Calculated properties

| Compound | Space group | Case | Functional | Remark | Result |
|---|---|---|---|---|---|
| adsorbate-free Ir(111) | - | band of the C-H stretch of CH bonded to two C and Ru (the higher in wavenumber of 2 such; 6 modes per cell) at the reacting site after the step Ru(EtCp)2 → C14H17Ru* + H* (Ru(EtCp)2 dissociates at a C-H bond of an ethyl's CH3), 1.0 nm² cell | GGA-PBEsol | not checked against measurements; the product may have lower forms | out-of-plane IR intensity per cell 4.4 km/mol |
| Si2H6 on Ru/Si-terminated CsCl-type RuSi(110) precovered with 7.2 Cl atoms per square nanometre | - | 0.97 nm² cell | RPBE//rev-vdW-DF2 | the same calculation in rev-vdW-DF2 missed its lab check on clean surfaces; the surface itself rearranges; the layer rearranges into a higher form than its reference, and a lower one may exist; an adsorbate has partly split; it may split as it lands | adsorption energy relative to that on the clean surface (positive = destabilized) 1.42 eV |
| gaseous SbCl2I | - | name: dichloroiodoantimony | G0W0@ωB97X-D3(BJ)//ωB97X-D3(BJ) | not checked against measurements | ionization energy of occupied level 2, counted from the highest, degenerate levels grouped 10.2 eV; ionization energy of occupied level 3, counted from the highest, degenerate levels grouped 10.4 eV; ionization energy of occupied level 4, counted from the highest, degenerate levels grouped 11.7 eV; ionization energy of occupied level 5, counted from the highest, degenerate levels grouped 12.0 eV; ionization energy of occupied level 6, counted from the highest, degenerate levels grouped 13.0 eV; ionization energy of occupied level 7, counted from the highest, degenerate levels grouped 13.4 eV |
| amorphous Ga-Zn oxide (Ga:Zn = 5:1) | - | O atom (bonded to 2 Ga and 2 Zn; 3.72 Å from the defect) at interstitial H (charge +1; as a hydroxyl; nearest metals Ga at 2.4 Å, Ga at 2.4 Å, Ga at 2.4 Å, Ga at 2.5 Å and Ga at 2.9 Å) | r²SCAN | such values missed their lab check; a learned potential made the glass | ¹⁷O quadrupole coupling constant (C_Q) -2.90 MHz; EFG asymmetry parameter η 0.34 |
| gas-phase dissociative ionization e⁻ + Zr(OMe)4(NCMe) → Zr(OMe)4⁺ + MeCN + 2 e⁻ | - | NCMe: acetonitrile | r2SCAN-D4//ωB97X-D3(BJ) | not checked against measurements | 0 K thermochemical threshold energy 8.97 eV |
| amorphous In-Ga-Zn oxide (In:Ga:Zn = 5:1:6) | - | Zn atom (bonded to 4 O at 1.93 to 2.04 Å), defect-free, quenched sample 5 | r2SCAN with semicore states | such values missed their lab check; a learned potential made the glass | zinc-67 quadrupolar coupling C_Q -16.2 MHz |
| 4H-SiC | P6_3mc, hexagonal | nearest-neighbor O_C–Ti_Si pair, 4H polytype, charge +1, spin 1/2, on the hexagonal site of C and the quasi-cubic site of Si, about Cs symmetry, nucleus: Ti with 3 C at 2.00 to 2.14 Å and 1 O at 2.13 Å, part of the defect and with the most spin | r2SCAN on HSE06 geometries | not checked against measurements | ⁴⁷Ti quadrupolar coupling constant -24.4 MHz |
| gaseous MoO2ClI | - | name: chloroiododioxomolybdenum | binary-encounter-Bethe (BEB) theory on G0W0 levels//ωB97X-D3(BJ) | not checked against measurements | total electron-impact ionization cross section at 100 eV 14.8 Å²; total electron-impact ionization cross section at 200 eV 11.8 Å²; total electron-impact ionization cross section at 500 eV 7.00 Å²; total electron-impact ionization cross section at 1000 eV 4.26 Å² |
| a regular Hf-O bond near the interface of HfO2 on GaN(0001) | - | 1.4 Å into the amorphous HfO2 from interface 1, the Ga face, (0001), of GaN against HfO2, total charge 0, reaction: among the atoms of Hf-O + H2, a step that breaks H-H and forms O-H, Hf-H and Hf-H | r2SCAN+rVV10 | one path at one site in one model; a more direct path may be much lower; not checked against measurements | saddle-point energy relative to the neutral site and H2 at infinite separation 2.00 eV |
| WSi2 | I4/mmm, tetragonal | W_Si–V_Si defect complex | PBEsol + transition-state theory with r2SCAN vibrations | the same calculation in r2SCAN missed its lab check on diffusion in compounds; a lower path may exist | log10 D_d ∥ c (defect diffusivity in cm²/s, T = 300 °C) -29.3 |
| surface dissociation step CH3CH(CH3)CH(CH3)CH3* + * → CH3CH(CH3)C(CH3)CH3* + H* on Al/Ru-terminated RuAl(110) | - | - | optB88-vdW//rev-vdW-DF2 | the same calculation in rev-vdW-DF2 missed its lab check | activation energy from the adsorbed reactant 1.07 eV; E_TS − E(gas-phase reactant) 0.20 eV |
| the reaction HI* → H* + I* on Al-terminated D023-ZrAl3(110) | - | - | r2SCAN+rVV10//rev-vdW-DF2 | the same calculation in rev-vdW-DF2 missed its lab check | activation energy from the adsorbed reactant 0.00 eV; E_TS − E(gas-phase reactant) -0.35 eV |
| OH-terminated amorphous Al2O3 (7.2 OH nm⁻²) | - | Cl atom (bonded to Mo; accepting 2 H bonds from O; one of 4 alike) of intact adsorbed MoCl5, coverage 0.90 per nm² | HSE06 ΔSCF on r2SCAN+rVV10 geometries | its lab check passed, but had no case like this; one small patch, and a learned potential made the glass; the surface is metastable, as it has a lower form | Cl 2p3/2 BE (vs. E_vac of the adsorbate-free surface, one-point calibration to experiment) 203.87 eV |
| beta-Si3N4 (0001) surface bearing 6.0 NH2 and 6.0 NH per nm² | - | etch step (*N)2(*NH)Si(NH2) + HF(g) + NH3(g) → (*N)2SiF(NH2)···*NH2 + NH3(g) (HF adding across the Si-N back bond (to *NH), with NH3 as the proton's relay), 1.50 nm² cell | HSE06-D3(BJ)//r2SCAN+rVV10 | r2SCAN+rVV10 missed its lab check on barriers; a lower path may exist | apparent activation barrier relative to the separated reactants 0.42 eV |
| amorphous mixed oxide of indium, gallium and zinc in the atomic proportions 10:1:1 | - | Ga atom (neighbours O at 1.91, 1.92, 1.99, 2.00 and 2.02 Å; nearest metal In at 3.01 Å), defect-free, quenched sample 6 | r2SCAN ΔSCF | not checked against measurements; a learned potential made the glass | Ga 2p binding energy relative to the average for gallium in the defect-free film -0.01 eV |
| amorphous mixed oxide of indium, gallium and zinc in the atomic proportions 1:2:1 | - | Ga atom (with a share of the trapped electrons; neighbours O at 1.87, 1.88 and 1.88 Å; nearest metal Ga at 2.40 Å; 2.48 Å from the defect) at an O vacancy holding one H (charge -1; as H on metal; the missing O was bonded to 1 In and 2 Ga; nearest metals Ga at 1.7 Å, Ga at 2.1 Å, Ga at 2.5 Å, In at 3.2 Å and In at 3.4 Å) | HSE06 on r2SCAN geometries | such values missed their lab check; a learned potential made the glass; metals trap two of the electrons, and in HSE06 such forms are almost never as stable as charge +1; includes a lasting rearrangement of the glass | C_Q (e²qQ/h) of ⁷¹Ga -15.5 MHz; EFG asymmetry parameter η 0.68 |